Compound; Space group; Theory; Result
SrCr2SnO6 (strontium chromium tin oxide); R3; r2SCAN+U; me* 0.70 m₀
polonium(IV) fluoride; I4_1/amd; r2SCAN shifted to the HSE06 gap with spin–orbit coupling; "photon energy hν at the 1 per micron onset of direct absorption 4.62 eV; calculated onset energy in excess of the band gap Eg 0.04 eV; photon energy hν at the 10 per micron onset of direct absorption 4.87 eV; 589 nm absorption coefficient due to k-conserving transitions 0.00 per μm; ideal solar cell efficiency η (thickness L = 0.5 μm, direct absorption) 0.0 %"
RbEuCl3 (rubidium europium chloride); R3c; r2SCAN+rVV10 shifted to the HSE06 gap; "photon energy hν at the 1 per micron onset of direct absorption 3.74 eV; calculated onset energy in excess of the band gap Eg 0.68 eV; photon energy hν at the 10 per micron onset of direct absorption 3.94 eV; 589 nm absorption coefficient due to k-conserving transitions 0.00 per μm; ideal solar cell efficiency η (thickness L = 0.5 μm, direct absorption) 1.1 %"
K2SrP2O6; C2/m; r2SCAN meta-GGA; splitting of the top two valence bands 0.58 eV
H2SeTeY2; P-3m1; r2SCAN meta-GGA; E_form -1.46 eV/atom
C12H16I3KMnO15; P1; r2SCAN with spin–orbit coupling; "magnetic anisotropy energy density 0.0036 MJ/m³; E_MCA 0.013 meV per magnetic atom; spin magnetisation 0.10 T"
Ag2Al3 intermetallic; P1; r2SCAN meta-GGA; "hyperbolic window width 0.00 eV; mean interband ε″ (800–2500 nm) 63"
SrPd2GaAs; P4/nmm; r2SCAN meta-GGA; "nearest-neighbour Pd–As distance 2.53 Å; nearest-neighbour Pd–Ga distance 2.55 Å; nearest-neighbour Sr–As distance 3.27 Å"